Calculated properties

compound  space group  case  functional  remark  isotropic ²⁷Al HFCC [MHz]  axial part b of the aluminum-27 hyperfine interaction (A∥ = A<sub>iso</sub> + 2b) [MHz]
corundum (aluminum oxide)  -  germanium on the aluminum site paired with yttrium on the aluminum site (Ge<sub>Al</sub>–Y<sub>Al</sub>), charge 0, spin 1/2, about C3 symmetry, nucleus: Al with 6 O at 1.83 to 2.00 Å, 3.6 Å from the atom with the most spin, mean of 3 alike  DD-PBE0 on HSE06 geometries  this charge is never the stable one; the isotropic part lacks core polarization  7.17  0.72
wurtzite AlN  P63mc  Ca on Al's site next to Zr on Al's site, charge +1, spin 1/2, about C1 symmetry, nucleus: Al with 4 N at 1.85 to 1.90 Å, 1.9 Å from the atom with the most spin, the lower in isotropic coupling's size of 2 such  r²SCAN on HSE06 geometries  the isotropic part lacks core polarization  -25.5  0.49